Sc10Ge3As3 in P-62m, no. 189 by r²SCAN => avg. Bader vol. (Sc) 13.1 Å^3, avg. Bader vol. (Ge) 30.6 Å^3, avg. Bader vol. (As) 29.7 Å^3
Al2Ir3Sc in P4/mmm, no. 123 by r²SCAN => mean interband ε″ (800–2500 nm) 31